DFT results

AM05 predicts that orthorhombic ordered In0.6Al0.4P0.8As0.2 (Imm2, orthorhombic) (remark: doubtful: it includes the strain energy of another functional's geometry) has a formation energy of -0.31 eV per atom.
When Cu3Sn (phase not stated) is measured, the formation enthalpy is -30.1 kJ/mol. optB88-vdW gives Cu3Sn (I4/mmm) a formation energy of 0.07 eV per atom.
PBEsol gives Hf2Sn (I4/mcm) a formation energy of -0.35 eV per atom.
PBEsol predicts that tetragonal gadolinium oxide bromide (P4/nmm, tetragonal) has a formation energy of -2.17 eV per atom.
r2SCAN gives rhombohedral B4AsSb3 (R3m, rhombohedral) a formation energy of 0.26 eV per atom.
PET-OMAD-S (machine-learned potential) predicts that rhombohedral TlInBr3 (R3, rhombohedral) has a formation energy of -0.87 eV per atom.
MS-PBEl gives cubic ZnPtSn (F-43m, cubic) a formation energy of -0.50 eV per atom.
rev-vdW-DF2 predicts that monoclinic Sr2Ca4TeSe4S (C2, monoclinic) (remark: doubtful: it includes the strain energy of another functional's geometry) has a formation energy of -2.08 eV per atom.
SevenNet-l3i5 (machine-learned potential) predicts that triclinic BaPtTe6 (P-1, triclinic) has a formation energy of -0.50 eV per atom.
PBEsol predicts that orthorhombic Cs2P2SO5 (Imm2, orthorhombic) has a formation energy of -1.96 eV per atom.
LDA predicts that orthorhombic Nb5Ru (Cmmm, orthorhombic) (remark: doubtful: it includes the strain energy of another functional's geometry) has a formation energy of -0.12 eV per atom.
PET-OMat-S (machine-learned potential) predicts that tetragonal Nb2ReZn (P4/mmm, tetragonal) has a formation energy of -0.08 eV per atom.
r2SCAN predicts that tetragonal MoAu2Cu (P4/mmm, tetragonal) has a formation energy of 0.14 eV per atom.
optB88-vdW predicts that SrHgAsI (R-3m) has a formation energy of -1.06 eV per atom.
PET-OMAD-S (machine-learned potential) predicts that tetragonal Na3BiS4 (I-42m, tetragonal) has a formation energy of -0.61 eV per atom.
SOGGA gives rhombohedral ordered In0.125Ga0.875P (R3m, rhombohedral) (remark: doubtful: it includes the strain energy of another functional's geometry) a formation energy of -0.33 eV per atom.